Computed values

r2SCAN+rVV10 gives the reaction Si-O + HF → Si-F + H-O of one molecule with one Si-O bond in OSG (SiCOH) with one methyl group per Si atom (modeled as Si22C22O33H66) (at one 1.63 Å bond picked as typical, with the attacked Si bonded to 3 O and 1 C, and the leaving O to 2 Si at an angle of 148° to the bond) (remark: the glass is a bond-switching model; a higher saddle may lie on the way) a ΔZPE‡ relative to the separated gas molecule and glass host of 0.03 eV.
r2SCAN+rVV10 gives polar o-HfO2 co-doped with cation-site Y (3.12%) and anion-site F (1.56%) (stress-free, one quasi-random Hf31YO63F cell, uniform polarization reversal through the tetragonal structure) (remark: this method missed its lab check; real films switch at far lower fields) an intrinsic E_c from the steepest slope of the path (forward) of 18.8 MV/cm and an intrinsic coercive field from max. dE/dP along the path, backward switching of 18.8 MV/cm.
DFT (PBEsol) gives anatase TiO2 with 3 Ti replaced by Hf in a supercell of 8 formula units (one quasi-random cell, stress-free) (remark: the same calculation in r2SCAN+rVV10 missed its lab check; these methods wrongly put other TiO2 phases below rutile) a total-energy difference (this phase minus rutile) of -62.3 meV per formula unit.
ωB97M-V//ωB97X-D3(BJ) gives the gas-phase dissociation InMe(OH2) → In(OH2) + CH3 (remark: not checked against measurements) a BDE at 0 K of 2.34 eV.
r2SCAN+rVV10 predicts that single Mn atom on freestanding pristine monolayer InSe (remark: not checked against measurements; the top is a crossing of two electronic states; may not be converged) has an E_b for penetration through the sheet, from the most stable site of 0.78 eV.
r2SCAN meta-GGA predicts that interstitial H at the coincidence interface of Si-terminated CoSi2(111) with Ta-terminated WC-type TaN(0001) (most stable site, one solute atom per 0.86 nm², matched at 7:12 surface cells, rotated by 10.9°, TaN strained by -2.2% and -2.2%) (remark: an idealized interface, with no sites tried inside the TaN) has a nearest Ta neighbour distance from the H solute of 1.90 Å, a nearest N neighbour distance from the H solute of 2.44 Å, a nearest Co neighbour distance from the H solute of 2.46 Å, a nearest Si neighbour distance from the H solute of 2.52 Å, a net Bader charge of the H solute of -0.51 e and a Voronoi volume V_V of solute H of 10.0 Å^3.
ωB97M-V/SMD//B3LYP-D4 predicts that Si–Si hydrolysis of Si(SiH3)2(OH)-SiH3 (silicon cluster model, aqueous, NH3-assisted) (3 further explicit waters, etchant at 1 mol/L, associative path) (remark: this method missed its lab check; no saddle was found, so a constrained structure stands in for it) has an electronic energy at the second saddle point (breaking Si···Si bond) with the separated reactants taken as zero of 10.5 kJ mol⁻¹.
ωB97M-V/SMD//B3LYP-D4 with no outer waters gives aqueous [Ag(C2H2N3)(H2O)] (linear, singlet, ligand bound by 1 ring N; ligand, in any protonation state: 1,2,4-triazole) an IAO charge on Ag of 0.69 e, an intrinsic atomic orbital charge on the 1,2,4-triazole ligand of -0.80 e, a sum of IAO atomic charges over the coordinated water molecule of 0.10 e and an intrinsic atomic orbital (IAO) charge of the most positive hydrogen of 0.440 e.
HSE06 ΔSCF predicts that an O atom (bonded to 2 Ge at 1.74 Å with an angle of 135°; 5.5 Å into the amorphous GeO2 from the interface) in a stack of GeO2 on Ge(111) (remark: atoms' shifts narrowly missed their lab check; one small model of the interface) has a ΔBE(O 1s) vs. the amorphous GeO2 interior mean of -0.14 eV.
r2SCAN meta-GGA gives a Ga atom (bonded to 4 O at 1.82 to 1.88 Å) in glassy InGaZnO4 (defect-free, quenched sample 3) (remark: such values missed their lab check; a learned potential made the glass; the sign means little, as η is near 1) a gallium-71 quadrupolar coupling C_Q of 10.0 MHz and an asymmetry η_Q of the quadrupole coupling tensor of 0.98.
HSE06 hybrid DFT predicts that polar orthorhombic (Pca21) ZrO2 with Tm on 18.8% of the cation sites and compensating vacancies on 4.69% of the O sites (stress-free, one quasi-random Zr26Tm6O61 cell) (remark: not checked against measurements; the polar phase is strongly distorted) has an average ion-clamped dielectric constant ε_∞ of 4.47.
rev-vdW-DF2 on r2SCAN+rVV10 geometries predicts that single Mg atom on freestanding pristine monolayer GaS (remark: the same calculation in r2SCAN+rVV10 missed its lab check) has a binding energy at the global-minimum site with respect to the free atom, positive if bound of 0.17 eV and a relative energy of the permeation transition state (reference: isolated atom) of 1.91 eV.